DFT results

- α-PbBiVO5, under uniaxial strain of -1% in the [001] direction: HSE06 calculated direct band gap 4.018 eV
- InAlN2 (indium aluminum nitride) in Pmn21: vdW-DF3-opt1 calculated direct band gap 1.099 eV; vs experiment: Al0.5In0.5N (alloy, wurtzite, P63mc): optical gap 2.56 eV (film, sputtered on sapphire, degenerate n-type 10^20-10^21 cm-3, Burstein-Moss shifted)
- Hg6SSe5 in P3m1: HISS calculated direct band gap 0.212 eV
- Rb4GaI5 in I4: HSE06 calculated direct band gap 4.081 eV, orientationally averaged effective hole mass (harmonic average) 1.788 m₀